Computed values

Within OFR2, MgHfNbC (P2/c, #13) (superlattice period 2 + 2) is found to have a calculated electronic band gap of 0.0 eV.
Within HSE, ScInN$_2$ (Pmm2, #25) (superlattice period 3 + 3) is found to have a calculated electronic band gap of 2.1 eV.